DFT results

Crystal, System, Theory, Mean length of the stretching bonds [Å]
α-cristobalite SiO₂(101) with a single-silanol density of 4.9 nm⁻², "band of the O-H stretch of hydrogen-bonded OH bonded to Si (one mode per cell) at the reacting site before the step O-HfCl2(OH)* + H2O → O-HfCl(OH)2* + HCl (earlier: HfCl4 binds at O-H and loses Cl as HCl, then H2O replaces the grafted group's Cl with OH, releasing HCl), 1.6 nm² cell", rev-vdW-DF2, 0.991